Relaxed structures from a DFT study of CH3OH adsorbed on Rh(111) precovered with 1.3 acac per nm²

They can include metastable forms and reference structures, such as a clean host or a free molecule. Learned potentials proposed many of the starting structures, and made any amorphous part.

A slab (C11H18O5Rh100), relaxed in rev-vdW-DF2 with the first 50 atoms held:
134
Lattice="13.4753 0 0 -6.7377 11.67 0 0 0 25" pbc="T T F"
Rh 0 1.556 6
Rh 2.695 1.556 6
Rh 5.39 1.556 6
Rh 8.085 1.556 6
Rh 10.78 1.556 6
Rh -1.347 3.89 6
Rh 1.348 3.89 6
Rh 4.043 3.89 6
Rh 6.738 3.89 6
Rh 9.433 3.89 6
Rh -2.695 6.224 6
Rh 0 6.224 6
Rh 2.695 6.224 6
Rh 5.39 6.224 6
Rh 8.085 6.224 6
Rh -4.043 8.558 6
Rh -1.347 8.558 6
Rh 1.348 8.558 6
Rh 4.043 8.558 6
Rh 6.738 8.558 6
Rh -5.39 10.892 6
Rh -2.695 10.892 6
Rh 0 10.892 6
Rh 2.695 10.892 6
Rh 5.39 10.892 6
Rh 1.348 0.778 8.2
Rh 4.043 0.778 8.2
Rh 6.738 0.778 8.2
Rh 9.433 0.778 8.2
Rh 12.128 0.778 8.2
Rh 0 3.112 8.2
Rh 2.695 3.112 8.2
Rh 5.39 3.112 8.2
Rh 8.085 3.112 8.2
Rh 10.78 3.112 8.2
Rh -1.347 5.446 8.2
Rh 1.348 5.446 8.2
Rh 4.043 5.446 8.2
Rh 6.738 5.446 8.2
Rh 9.433 5.446 8.2
Rh -2.695 7.78 8.2
Rh 0 7.78 8.2
Rh 2.695 7.78 8.2
Rh 5.39 7.78 8.2
Rh 8.085 7.78 8.2
Rh -4.043 10.114 8.2
Rh -1.347 10.114 8.2
Rh 1.348 10.114 8.2
Rh 4.043 10.114 8.2
Rh 6.738 10.114 8.2
Rh 8.089 0.005 10.349
Rh 1.348 2.338 10.343
Rh 6.739 2.343 10.348
Rh 0.001 9.337 10.349
Rh 2.698 9.326 10.349
Rh 2.696 0.002 10.352
Rh 5.389 0.039 10.4
Rh 10.784 0.01 10.384
Rh 4.043 2.345 10.352
Rh 9.438 2.341 10.372
Rh 12.117 2.326 10.356
Rh 8.093 4.648 10.43
Rh -0.001 4.667 10.352
Rh 2.696 4.691 10.367
Rh 5.393 4.672 10.362
Rh 10.779 4.66 10.36
Rh -1.345 6.998 10.351
Rh 1.335 6.979 10.431
Rh 4.047 6.993 10.373
Rh 6.724 6.982 10.396
Rh 9.44 6.978 10.392
Rh -2.694 9.342 10.357
Rh 5.392 9.341 10.377
Rh 8.084 9.326 10.351
Rh 6.729 11.662 10.37
Rh 2.682 1.535 12.515
Rh 8.095 1.515 12.504
Rh 0.032 1.564 12.501
Rh 10.804 1.556 12.546
Rh 6.789 3.85 12.546
Rh -1.309 3.876 12.541
Rh 1.361 3.865 12.507
Rh 4.016 3.877 12.545
Rh 8.096 6.233 12.533
Rh -4.046 8.583 12.527
Rh -1.344 8.612 12.514
Rh 1.339 8.583 12.526
Rh 4.043 8.579 12.508
Rh 6.756 8.558 12.527
Rh -5.375 10.883 12.523
Rh -2.698 10.906 12.533
Rh 0.011 10.888 12.525
Rh 2.675 10.87 12.509
Rh 5.403 1.57 12.607
Rh -0.034 6.239 12.602
Rh 2.675 6.217 12.597
Rh -2.697 6.301 12.559
Rh 5.406 10.879 12.605
Rh 9.474 3.88 12.742
Rh 5.388 6.216 12.713
O 5.839 2.996 14.27
O -1.479 5.92 14.256
C 4.771 3.855 14.496
C -1.636 4.558 14.494
O 10.74 1.823 14.609
O 3.056 6.287 14.612
C 10.398 4.201 14.682
C 5.241 5.268 14.652
C 9.938 2.857 14.849
C 4.354 6.383 14.826
O 5.162 11.063 14.816
H 11.355 0.22 14.915
H 6.233 5.366 15.115
H 8.155 1.696 15.21
H 3.46 2.304 15.235
H 0.386 4.336 15.216
H 9.791 4.986 15.156
H 4.356 8.51 15.216
H 0.19 0.409 15.354
C 3.782 3.321 15.51
C -0.633 4.027 15.497
H 6.947 10.293 15.477
C 8.704 2.547 15.648
H -0.682 2.932 15.553
H 2.906 3.978 15.577
C 4.794 7.585 15.626
C 6.338 11.191 15.64
H 8.024 3.404 15.716
H 5.888 7.681 15.651
H 4.272 3.275 16.501
H -0.859 4.45 16.494
H 9.018 2.248 16.664
H 4.417 7.468 16.658
H 6.035 11.256 16.696

A slab (C11H18O5Rh100), relaxed in rev-vdW-DF2 with the first 50 atoms held:
134
Lattice="13.4753 0 0 -6.7377 11.67 0 0 0 25" pbc="T T F"
Rh 0 1.556 6
Rh 2.695 1.556 6
Rh 5.39 1.556 6
Rh 8.085 1.556 6
Rh 10.78 1.556 6
Rh -1.347 3.89 6
Rh 1.348 3.89 6
Rh 4.043 3.89 6
Rh 6.738 3.89 6
Rh 9.433 3.89 6
Rh -2.695 6.224 6
Rh 0 6.224 6
Rh 2.695 6.224 6
Rh 5.39 6.224 6
Rh 8.085 6.224 6
Rh -4.043 8.558 6
Rh -1.347 8.558 6
Rh 1.348 8.558 6
Rh 4.043 8.558 6
Rh 6.738 8.558 6
Rh -5.39 10.892 6
Rh -2.695 10.892 6
Rh 0 10.892 6
Rh 2.695 10.892 6
Rh 5.39 10.892 6
Rh 1.348 0.778 8.2
Rh 4.043 0.778 8.2
Rh 6.738 0.778 8.2
Rh 9.433 0.778 8.2
Rh 12.128 0.778 8.2
Rh 0 3.112 8.2
Rh 2.695 3.112 8.2
Rh 5.39 3.112 8.2
Rh 8.085 3.112 8.2
Rh 10.78 3.112 8.2
Rh -1.347 5.446 8.2
Rh 1.348 5.446 8.2
Rh 4.043 5.446 8.2
Rh 6.738 5.446 8.2
Rh 9.433 5.446 8.2
Rh -2.695 7.78 8.2
Rh 0 7.78 8.2
Rh 2.695 7.78 8.2
Rh 5.39 7.78 8.2
Rh 8.085 7.78 8.2
Rh -4.043 10.114 8.2
Rh -1.347 10.114 8.2
Rh 1.348 10.114 8.2
Rh 4.043 10.114 8.2
Rh 6.738 10.114 8.2
Rh 1.344 2.334 10.347
Rh 4.045 2.339 10.348
Rh 6.74 2.338 10.349
Rh -1.353 6.996 10.345
Rh -4.044 11.666 10.349
Rh 8.085 0.003 10.353
Rh 10.794 0.007 10.4
Rh 9.435 2.34 10.366
Rh 12.114 2.323 10.362
Rh -0.005 4.664 10.355
Rh 2.693 4.675 10.354
Rh 5.4 4.676 10.355
Rh 8.108 4.665 10.417
Rh 10.782 4.66 10.36
Rh 1.319 6.99 10.398
Rh 4.043 7.009 10.355
Rh 6.751 7.003 10.376
Rh 9.427 6.975 10.391
Rh -2.7 9.329 10.354
Rh -0.002 9.338 10.351
Rh 2.703 9.337 10.353
Rh 5.413 9.335 10.422
Rh 8.086 9.327 10.354
Rh -6.727 11.651 10.402
Rh -1.376 11.657 10.398
Rh 8.055 1.543 12.512
Rh 0.024 1.593 12.505
Rh 2.71 1.611 12.511
Rh 5.389 1.575 12.525
Rh 1.374 3.9 12.516
Rh 4.05 3.902 12.527
Rh 6.717 3.876 12.524
Rh 2.686 6.23 12.528
Rh 5.355 6.212 12.516
Rh -2.67 6.295 12.523
Rh -4.028 8.564 12.53
Rh -1.316 8.606 12.504
Rh 1.359 8.578 12.53
Rh 4.026 8.557 12.531
Rh 0 10.9 12.529
Rh 2.671 10.877 12.519
Rh -5.372 10.959 12.543
Rh 10.78 1.566 12.566
Rh -1.31 3.884 12.566
Rh -0.013 6.244 12.608
Rh 8.096 6.212 12.573
Rh -2.712 10.917 12.605
Rh 5.4 10.895 12.61
Rh 9.449 3.87 12.706
Rh 6.745 8.541 12.699
O -1.5 5.961 14.251
O -4.227 10.557 14.28
C -1.693 4.606 14.505
C -4.392 9.193 14.495
O 10.587 1.882 14.61
C 10.328 4.282 14.644
O 7.9 6.442 14.613
C 7.637 8.836 14.65
C 9.814 2.953 14.798
C 7.152 7.502 14.837
H 11.21 0.137 14.915
H -0.204 1.272 14.921
O 5.285 11.243 14.903
H 9.71 5.089 15.061
H 7.013 9.608 15.108
H 7.991 1.855 15.174
H 5.328 6.408 15.206
H -2.374 8.903 15.213
H 0.298 4.243 15.28
C 13.045 0.376 15.533
C -3.404 8.633 15.493
C 8.546 2.718 15.58
H 7.897 3.604 15.577
C -0.753 4.097 15.575
C 5.887 7.263 15.622
H -3.481 7.541 15.552
H 5.238 8.149 15.64
H -6.254 11.45 15.615
H -0.935 3.037 15.775
H 12.7 0.686 16.532
H -0.936 4.671 16.501
H -3.615 9.065 16.49
H 8.82 2.474 16.623
H 6.17 7 16.657

A slab (C11H18O5Rh100), relaxed in rev-vdW-DF2 with the first 50 atoms held:
134
Lattice="13.4753 0 0 -6.7377 11.67 0 0 0 25" pbc="T T F"
Rh 0 1.556 6
Rh 2.695 1.556 6
Rh 5.39 1.556 6
Rh 8.085 1.556 6
Rh 10.78 1.556 6
Rh -1.347 3.89 6
Rh 1.348 3.89 6
Rh 4.043 3.89 6
Rh 6.738 3.89 6
Rh 9.433 3.89 6
Rh -2.695 6.224 6
Rh 0 6.224 6
Rh 2.695 6.224 6
Rh 5.39 6.224 6
Rh 8.085 6.224 6
Rh -4.043 8.558 6
Rh -1.347 8.558 6
Rh 1.348 8.558 6
Rh 4.043 8.558 6
Rh 6.738 8.558 6
Rh -5.39 10.892 6
Rh -2.695 10.892 6
Rh 0 10.892 6
Rh 2.695 10.892 6
Rh 5.39 10.892 6
Rh 1.348 0.778 8.2
Rh 4.043 0.778 8.2
Rh 6.738 0.778 8.2
Rh 9.433 0.778 8.2
Rh 12.128 0.778 8.2
Rh 0 3.112 8.2
Rh 2.695 3.112 8.2
Rh 5.39 3.112 8.2
Rh 8.085 3.112 8.2
Rh 10.78 3.112 8.2
Rh -1.347 5.446 8.2
Rh 1.348 5.446 8.2
Rh 4.043 5.446 8.2
Rh 6.738 5.446 8.2
Rh 9.433 5.446 8.2
Rh -2.695 7.78 8.2
Rh 0 7.78 8.2
Rh 2.695 7.78 8.2
Rh 5.39 7.78 8.2
Rh 8.085 7.78 8.2
Rh -4.043 10.114 8.2
Rh -1.347 10.114 8.2
Rh 1.348 10.114 8.2
Rh 4.043 10.114 8.2
Rh 6.738 10.114 8.2
Rh 1.342 2.331 10.348
Rh 4.044 2.338 10.349
Rh 6.74 2.34 10.35
Rh -1.352 6.997 10.346
Rh 2.703 9.336 10.349
Rh 8.083 0.004 10.351
Rh 10.792 0.006 10.391
Rh 9.434 2.341 10.366
Rh 12.114 2.321 10.359
Rh -0.002 4.663 10.351
Rh 2.695 4.674 10.354
Rh 5.402 4.676 10.357
Rh 8.111 4.666 10.422
Rh 10.782 4.661 10.359
Rh 1.32 6.989 10.396
Rh 4.045 7.005 10.352
Rh 6.753 7.004 10.381
Rh 9.431 6.976 10.393
Rh -2.701 9.33 10.353
Rh -0.003 9.339 10.351
Rh 5.415 9.329 10.418
Rh 8.085 9.328 10.36
Rh 6.742 11.647 10.412
Rh -4.047 11.665 10.351
Rh -1.378 11.658 10.397
Rh 8.052 1.547 12.512
Rh 0.018 1.589 12.508
Rh 2.707 1.614 12.513
Rh 5.39 1.578 12.525
Rh -1.309 3.884 12.545
Rh 1.374 3.898 12.514
Rh 4.052 3.904 12.527
Rh 6.72 3.879 12.527
Rh 2.688 6.229 12.529
Rh 5.359 6.215 12.52
Rh -2.664 6.297 12.532
Rh 4.027 8.547 12.524
Rh -4.025 8.57 12.531
Rh -1.315 8.607 12.505
Rh 1.357 8.576 12.526
Rh -0.005 10.902 12.528
Rh 2.661 10.88 12.506
Rh 10.78 1.567 12.557
Rh -0.007 6.243 12.608
Rh 8.102 6.221 12.575
Rh -2.714 10.92 12.606
Rh 5.375 10.888 12.61
Rh -5.382 10.971 12.557
Rh 9.456 3.871 12.718
Rh 6.749 8.546 12.731
O -1.454 5.944 14.258
O -4.182 10.589 14.263
C -1.65 4.586 14.492
C -4.353 9.228 14.492
O 10.623 1.876 14.601
C 10.372 4.276 14.649
O 7.975 6.491 14.609
C 7.676 8.883 14.67
C 9.855 2.95 14.8
H 11.686 0.443 14.921
C 7.213 7.539 14.858
O 5.112 11.138 14.874
H 9.764 5.086 15.072
H 7.072 9.678 15.128
H 3.026 11.002 15.129
H 8.032 1.856 15.182
H 0.354 4.281 15.237
H 5.396 6.438 15.24
H -2.328 8.938 15.19
H 3.948 9.473 15.241
C -0.681 4.02 15.508
C -3.355 8.671 15.484
C 3.957 10.538 15.502
C 8.595 2.712 15.592
H -0.773 2.929 15.572
H 7.948 3.599 15.604
H -3.434 7.579 15.551
C 5.997 7.243 15.695
H 5.369 8.127 15.849
H -0.902 4.458 16.499
H -3.554 9.111 16.479
H 8.877 2.458 16.631
H 4.028 10.667 16.595
H 6.345 6.878 16.678
